Calculations on alumina (Al2O3) (space group R-3c) (corundum phase, (10-10) biaxial tension, equal in-plane strains, relaxed along the plane normal) with r²SCAN (remark: not checked against measurements; in r2SCAN an instability sets in before the peak) yield an ideal biaxial strength (first peak of the true stress) of 34.6 GPa, an engineering biaxial strain at the peak stress of 10 % and a ratio of the ideal strength to the biaxial modulus of 0.063.